DFT results

[DFT (PBE)] monoclinic Nb5 Ti2 (C2/m): lattice constant a = 18.99 Å, lattice constant b = 4.628 Å, lattice constant c = 2.854 Å, density = 7.459 g/cm³, mean distance to the nearest neighbour = 2.815 Å, β of the conventional cell = 95.76 °
[DFT (PBE)] rhombohedral Ga1 In1 N2 (R3m): lattice constant a = 3.389 Å, lattice constant c = 16.71 Å
[DFT (PBEsol)] Sb2 Se3, arsenic substituting for selenium (site 2 of 3) in a sheet, x_As = 16.7%: lattice constant a = 3.888 Å, lattice constant b = 10.10 Å, height between the outermost atoms = 6.026 Å, mean distance from the doped site to its 3 nearest neighbours = 2.689 Å, change in area per atom = -0.788 %
[rev-vdW-DF2] monoclinic Mn1 P1 S3 (C2/m), germanium substituting for manganese, 1 in every 6 substituted: lattice constant a = 6.045 Å, lattice constant b = 10.48 Å, lattice constant c = 6.718 Å, mean distance from the doped site to its 6 nearest neighbours = 2.708 Å, change in volume per atom = 2.031 %